compound	system	theory	remark	van der Waals gap between the facing atomic planes of layers 1 and 2 from the bottom [Å]	van der Waals gap between the facing atomic planes of layers 2 and 3 from the bottom [Å]	van der Waals gap between the facing atomic planes of layers 3 and 4 from the bottom [Å]	van der Waals gap between the facing atomic planes of layers 4 and 5 from the bottom [Å]
5-layer stack of BN in Ab Bc Ca Ab Ca stacking	stacking listed bottom to top, anions in uppercase	optB86b-vdW	not checked against measurements	3.258	3.250	3.250	3.258
5-layer stack of WS2 in AbA CaC BcB CbC BaB stacking	stacking listed bottom to top, anions in uppercase	rev-vdW-DF2	not checked against measurements	3.051	3.050	3.056	3.051